Simulation summary

[optB88-vdW//r2SCAN+rVV10] TiN(100) (clean surface), reaction [C4H9S]* + ZnEt2 → Et* + [C4H9S]ZnEt (ZnEt2 = diethylzinc) at a full inhibitor layer of butanethiol (bound by BuSH → C4H9S* + ½ H2; 5.6 per nm²), less one molecule per cell,, lateral cell area: 1.78 nm² (remark: not checked against measurements; the reference layer relaxed to a lower form): transition-state energy relative to the separated reactants = 0.40 eV, reaction barrier from the adsorbed state = 1.04 eV, final-state energy with products adsorbed, relative to reactants at infinite separation = 0.22 eV, ΔE, separated reactants → separated products = 1.20 eV
[optB88-vdW//r2SCAN+rVV10] model of the native oxide film on cobalt, wurtzite CoO(0001) with bridging OH at a surface density of 5.7 nm⁻², reaction Mo(cht)(CO)3 → Mo(cht)(CO)2* + CO (Mo(cht)(CO)3 = tricarbonyl(cycloheptatriene)molybdenum), lateral cell area: 1.40 nm² (remark: r2SCAN+rVV10 missed its lab check on barriers; an approximate top, which may be no true saddle; the saddle may be that of another motion; this method nearly closes the oxide's gap): transition-state energy relative to the separated reactants = -0.67 eV
[rev-vdW-DF2//r2SCAN+rVV10] amorphous HfO2 with 6.7 OH per nm², reaction O-H* + ZnEt2 → O-ZnEt* + C2H6 (ZnEt2 = diethylzinc) at a full inhibitor layer of (dimethylamino)trimethylsilane (bound by SiMe3(NMe2) + H* → SiC3H9* + C2H7N; 2.5 per nm²), less one molecule per cell,, 1.19 nm² cell (remark: not checked against measurements; one patch of a glass that a learned potential made): transition-state energy relative to the separated reactants = -0.41 eV, reaction barrier from the adsorbed state = 0.31 eV, increase in TS energy caused by the inhibitor, relative to the uninhibited surface, each at its best site = -0.23 eV, final-state energy with products adsorbed, relative to reactants at infinite separation = -1.87 eV, ΔE, separated reactants → separated products = -1.57 eV
[ωB97M-V//r2SCAN+rVV10] amorphous TiO2 with 4.1 OH per 100 Å² of surface, reaction O-[C3H9Si]* + TiCl4 → O-TiCl3* + [C3H9Si]Cl at a full inhibitor layer of (dimethylamino)trimethylsilane (bound by SiMe3(NMe2) + H* → SiC3H9* + C2H7N; 3.4 per nm²), lateral cell area: 1.46 nm² (remark: not checked against measurements; one patch of a glass that a learned potential made): transition-state energy relative to the separated reactants = 0.22 eV, reaction barrier from the adsorbed state = 1.52 eV, final-state energy with products adsorbed, relative to reactants at infinite separation = -0.99 eV, ΔE, separated reactants → separated products = -0.55 eV
[rev-vdW-DF2//r2SCAN+rVV10] amorphous Al2O3 with 7.2 OH per 100 Å² of surface, reaction O-[C3H9Si]* + ZnEt2 → O-ZnEt* + [C3H9Si]Et (ZnEt2 = diethylzinc) at a full inhibitor layer of (dimethylamino)trimethylsilane (bound by SiMe3(NMe2) + H* → SiC3H9* + C2H7N; 2.7 per nm²), less one molecule per cell,, lateral cell area: 1.11 nm² (remark: not checked against measurements; one patch of a glass that a learned potential made; the slab has a lower form): transition-state energy relative to the separated reactants = 1.38 eV, reaction barrier from the adsorbed state = 2.34 eV, final-state energy with products adsorbed, relative to reactants at infinite separation = -0.03 eV, ΔE, separated reactants → separated products = 0.48 eV
[optB88-vdW//r2SCAN+rVV10] clean Ru(0001) surface, reaction Ir(MeCp)(chd) → Ir(chd)* + MeCp* (Ir(MeCp)(chd) = (1,3-cyclohexadiene)(methylcyclopentadienyl)iridium), lateral cell area: 1.01 nm² (remark: r2SCAN+rVV10 missed its lab check on barriers; a higher saddle may lie on the way; crowded by its periodic images): transition-state energy relative to the separated reactants = -2.89 eV
[ωB97M-V//r2SCAN+rVV10] amorphous SiO2 with 4.1 OH per nm², reaction O-H* + Ru(tmm)(CO)3 → O-Ru(CO)3(tmm·H)* (Ru(tmm)(CO)3 = tricarbonyl(trimethylenemethane)ruthenium) at a full inhibitor layer of phenylphosphonic acid (bound by PhPO3H2 + OH* → PC6H6O3* + H2O; 3.4 per nm²), less one molecule per cell,, 1.45 nm² cell (remark: not checked against measurements; one patch of a glass that a learned potential made; the slab has a lower form): transition-state energy relative to the separated reactants = 0.71 eV, reaction barrier from the adsorbed state = 1.58 eV, increase in TS energy caused by the inhibitor, relative to the uninhibited surface, each at its best site = 0.58 eV, final-state energy with products adsorbed, relative to reactants at infinite separation = -0.32 eV
[rev-vdW-DF2//r2SCAN+rVV10] clean Cu(111) surface, reaction CoCp(CO)2 → Co(C5H5)(CO)* + CO* (CoCp(CO)2 = dicarbonyl(cyclopentadienyl)cobalt) at a full inhibitor layer of acetic acid (bound by AcOH → C2H3O2* + ½ H2; 6.7 per nm²), less one molecule per cell,, lateral cell area: 1.48 nm² (remark: not checked against measurements; the inhibitors move aside, over an unknown barrier): transition-state energy relative to the separated reactants = 1.46 eV, reaction barrier from the adsorbed state = 2.01 eV, increase in TS energy caused by the inhibitor, relative to the uninhibited surface, each at its best site = 2.06 eV, final-state energy with products adsorbed, relative to reactants at infinite separation = 1.08 eV
[r2SCAN+rVV10] model ruthenium native oxide, disordered RuO2 on Ru(0001), OH density 3.8 per nm², reaction MoCl5 → MoCl4* + Cl* at a full inhibitor layer of acetylacetone (enol) (bound by Hacac + OH* → C5H7O2* + H2O; 2.5 per nm²), lateral cell area: 1.57 nm² (remark: not checked against measurements; one patch of a glass that a learned potential made): transition-state energy relative to the separated reactants = -1.03 eV, reaction barrier from the adsorbed state = 0.64 eV, increase in TS energy caused by the inhibitor, relative to the uninhibited surface, each at its best site = 1.22 eV, final-state energy with products adsorbed, relative to reactants at infinite separation = -2.08 eV
[r2SCAN+rVV10] bare W(110), reaction MoCl5 → MoCl5* (between the inhibitors) at a full inhibitor layer of 1-octanethiol (bound by OctSH → C8H17S* + ½ H2; 6.1 per nm²), less one molecule per cell,, 1.48 nm² cell (remark: not checked against measurements; the inhibitors move aside, over an unknown barrier; the top may be a constrained point on the way into the layer): transition-state energy relative to the separated reactants = -0.85 eV
[rev-vdW-DF2//r2SCAN+rVV10] clean Mo(110) surface, reaction MoO2Cl2 → MoO2Cl2* (between the inhibitors) at a full inhibitor layer of CF3C2H4SH (bound by CF3C2H4SH → C3H4SF3* + ½ H2; 5.9 per nm²), less one molecule per cell,, lateral cell area: 1.54 nm² (remark: not checked against measurements; the reference layer relaxed to a lower form; the top may be a constrained point on the way into the layer): transition-state energy relative to the separated reactants = 0.42 eV, reaction barrier from the adsorbed state = 0.73 eV
[rev-vdW-DF2//r2SCAN+rVV10] clean (010) surface of orthorhombic NiSi (Pnma, b < a and b < c), reaction Hf(NMe2)4 → C8H23HfN4* + H* (by C-H scission; Hf(NMe2)4 = tetrakis(dimethylamido)hafnium) at a full inhibitor layer of aniline (bound by aniline → C6H6N* + H*; 2.7 per nm²), less one molecule per cell,, lateral cell area: 1.13 nm² (remark: not checked against measurements; an unconfirmed saddle; the slab has a lower form): transition-state energy relative to the separated reactants = 0.35 eV, reaction barrier from the adsorbed state = 1.34 eV, increase in TS energy caused by the inhibitor, relative to the uninhibited surface, each at its best site = 2.07 eV
[rev-vdW-DF2//r2SCAN+rVV10] Si0.5Ge0.5(100), with OH on each dimer's Si and H on its Ge, on alternate sides of the row, reaction O-H* + Ru(tmm)(CO)3 → O-Ru(CO)3(tmm·H)* (Ru(tmm)(CO)3 = tricarbonyl(trimethylenemethane)ruthenium) at a full inhibitor layer of (dimethylamino)trimethylsilane (bound by SiMe3(NMe2) + H* → SiC3H9* + C2H7N; 3.3 per nm²), less one molecule per cell,, 1.22 nm² cell (remark: not checked against measurements; one random arrangement of the alloy): transition-state energy relative to the separated reactants = 0.98 eV, reaction barrier from the adsorbed state = 1.45 eV, increase in TS energy caused by the inhibitor, relative to the uninhibited surface, each at its best site = 0.54 eV, final-state energy with products adsorbed, relative to reactants at infinite separation = 0.10 eV
[HSE06-D3(BJ)//r2SCAN+rVV10] amorphous MoO3 with 4.1 OH per nm² (a model of molybdenum's native oxide), reaction O-H* + MoO2Cl2 → O-MoO2Cl* + HCl at a full inhibitor layer of bis(dimethylamino)dimethylsilane (bound by SiMe2(NMe2)2 + H* → SiC4H12N* + C2H7N; 2.0 per nm²), less one molecule per cell,, 1.46 nm² cell (remark: not checked against measurements; one patch of a glass that a learned potential made): transition-state energy relative to the separated reactants = -0.21 eV, reaction barrier from the adsorbed state = 0.62 eV, increase in TS energy caused by the inhibitor, relative to the uninhibited surface, each at its best site = -0.47 eV, final-state energy with products adsorbed, relative to reactants at infinite separation = -0.73 eV, ΔE, separated reactants → separated products = -0.44 eV
[r2SCAN+rVV10] 2×1-reconstructed Si(100) with both atoms of each dimer terminated by one Cl apiece, reaction RuO4 → RuO3* + O* (opening one of the surface's Si-Si bonds, with one of its O inserted into a bond of the surface), lateral cell area: 1.18 nm² (remark: this method missed its lab check on barriers; a higher saddle may lie on the way; a structure isn't fully relaxed): transition-state energy relative to the separated reactants = -3.75 eV